{"compound": "LuRh3C", "space_group": "Pm-3m, cubic", "method": "r²SCAN", "density [g/cm³]": 11.78, "cohesive energy [eV/atom]": 6.24, "states at Fermi level [per eV per atom]": 0.08}
{"compound": "NdInSb2", "space_group": "C2221, orthorhombic", "method": "r²SCAN+rVV10", "formation energy [eV/atom]": -0.77}
{"compound": "Cu13Ti5Se16", "space_group": "Pmm2, orthorhombic", "method": "r²SCAN+rVV10", "formation energy [eV/atom]": -0.63}
{"compound": "BaTeO3", "space_group": "R3m", "method": "r²SCAN", "density [g/cm³]": 5.99, "energy above competing phases [meV/atom]": 109, "cohesive energy [eV/atom]": 4.55}
{"compound": "Li2VF4", "space_group": "Cmmm, orthorhombic", "method": "r²SCAN+U", "magnetic moment [μB/atom]": 0.00}
{"compound": "Ba2LaAl3", "space_group": "P63/mmc, hexagonal", "method": "GGA-PBE", "magnetic moment [μB/atom]": 0.00}
{"compound": "Cs3Fe4(PO4)4", "space_group": "P-4, tetragonal", "method": "r²SCAN", "formation energy [eV/atom]": -2.12}
{"compound": "BaRu2O6", "space_group": "P-31m", "method": "r²SCAN", "density [g/cm³]": 5.34, "cohesive energy [eV/atom]": 5.13}